First-principles data

| Crystal | Space group | Theory | Result |
|---|---|---|---|
| monoclinic Ag3Zn7Al2 | P2/m | r²SCAN | ρλ along the worst axis 17.4 ×10⁻¹⁶ Ω m² |
| BaRh2Al3 | Cmcm | r²SCAN | ρλ along the worst axis 25.8 ×10⁻¹⁶ Ω m² |
| monoclinic ScPd4Sb | C2/m | r²SCAN | ρλ along the worst axis 19.5 ×10⁻¹⁶ Ω m² |
| CaPd2SbH | Cmcm | r²SCAN | ρλ along the worst axis 35.6 ×10⁻¹⁶ Ω m² |
| monoclinic MgAu4Zn5 | C2/m | r²SCAN | ρλ along the worst axis 12.2 ×10⁻¹⁶ Ω m² |
| tetragonal Ag2AlSnSe4 | I-4 | r²SCAN+rVV10 | ρλ along the worst axis 116 ×10⁻¹⁶ Ω m²; spin polarization P of the electric current -29 % |
| trigonal K3Cu2PdBr9 | P-3m1 | r²SCAN+U+rVV10 | ρλ along the worst axis 58.1 ×10⁻¹⁶ Ω m² |
| La4IrS3 | Cmmm | r²SCAN+rVV10 | ρλ along the worst axis 32.3 ×10⁻¹⁶ Ω m² |
| monoclinic La6RuIr2 | P2_1/c | r²SCAN | ρλ along the worst axis 39.0 ×10⁻¹⁶ Ω m² |
| orthorhombic TiNb6Au | Amm2 | r²SCAN | ρλ along the worst axis 9.88 ×10⁻¹⁶ Ω m² |
| Sc2NbN3 | Pnma | r²SCAN | ρλ along the worst axis 22.0 ×10⁻¹⁶ Ω m² |
| tetragonal LaAu5Zn | I-4m2 | r²SCAN | ρλ along the worst axis 18.4 ×10⁻¹⁶ Ω m² |
| orthorhombic SrMg3Ga2 | Immm | r²SCAN | ρλ along the worst axis 37.9 ×10⁻¹⁶ Ω m² |
| tetragonal Ti5AuIn4 | P4/mmm | r²SCAN | ρλ along the worst axis 229 ×10⁻¹⁶ Ω m² |
| Y3Rh2AgIn3 | P-62m | r²SCAN | ρλ along the worst axis 19.3 ×10⁻¹⁶ Ω m² |
| monoclinic SrMg3Zn | P2_1/m | r²SCAN | ρλ along the worst axis 22.5 ×10⁻¹⁶ Ω m² |
| monoclinic Ca6Au3N | P2_1/c | r²SCAN | ρλ along the worst axis 71.9 ×10⁻¹⁶ Ω m² |
| Pd3BiSe | Imma | r²SCAN | ρλ along the worst axis 19.6 ×10⁻¹⁶ Ω m² |
| trigonal Ba3YPt2O9 | P-3m1 | r²SCAN | ρλ along the worst axis 51.9 ×10⁻¹⁶ Ω m²; spin polarization P of the electric current -99 % |
| hexagonal Ca3PdAl3Ge2 | P-62m | r²SCAN | ρλ along the worst axis 29.7 ×10⁻¹⁶ Ω m² |
| tetragonal Sc3ZrO | P4/mmm | r²SCAN | ρλ along the worst axis 20.2 ×10⁻¹⁶ Ω m² |
| tetragonal RhIr3Al4 | I4/mmm | r²SCAN | ρλ along the worst axis 26.6 ×10⁻¹⁶ Ω m² |
| monoclinic HfZr3S6 | C2/m | r²SCAN | ρλ along the worst axis 24.9 ×10⁻¹⁶ Ω m² |
| tetragonal CeMo2Si2C | P4/mmm | r²SCAN | ρλ along the worst axis 24.5 ×10⁻¹⁶ Ω m² |